Task: estimate the DFT-PBEsol result for a single Pd adatom on Mo(100).
Answer: d(ad–Mo), shortest, most stable site 2.65 Å, adatom height at the lowest-energy site, relative to the outermost atom of the clean surface 1.28 Å, Bader charge at the lowest-energy site -0.75 e and absolute Hirshfeld spin moment of the adatom at its most stable site 0.00 Bohr magnetons